First-principles data

Formula  Space group  Case  Functional  Atomic volume [A^3/atom]
TiHfMoSi6  P2, no. 3  -  PET-MAD-S 1.6 (machine-learned potential)  14.3
BiVTe4  P2/m, no. 10  under biaxial strain of -1.2% in the (001) plane  PBEsol  28.1